Computed values

formula & space group & case & functional & remark & result \\
\hline
TaNbTi2Si4 & Pmmm, #47 & at 2.5 GPa & DFT-PBEsol & - & density of states within about 0.2 eV of the Fermi level 0.542 states/eV per atom \\
Nb2AlC MAX phase & P6_3/mmc, #194 & (11-20) biaxial strain, ε∥ = +2%, ε⊥ = 0 & DFT-PBEsol & - & density of states within about 0.2 eV of the Fermi level 0.418 states/eV per atom; energy relative to the unstrained cell 14.53 meV/atom; mean in-plane stress, positive in tension 7.915 GPa \\
CrNbCN & R3m & - & LDA (VWN) & doubtful & density of states within about 0.2 eV of the Fermi level 0.519 states/eV per atom; spin polarisation near the Fermi level 26.18 % \\
CoNiGeSi & Pmc2_1, #26 & uniaxial strain ∥ [010]: +1.5% & DFT-PBEsol & - & density of states within about 0.2 eV of the Fermi level 0.344 states/eV per atom; energy relative to the unstrained cell 1.334 meV/atom; uniaxial stress, positive in tension 2.330 GPa \\